DFT results

When MgCu2TiTe4 (I-4) is calculated with MACE-MPA-0 (machine-learned potential), the lowest zone-centre optic mode frequency (negative when imaginary) is 49.17 cm^-1.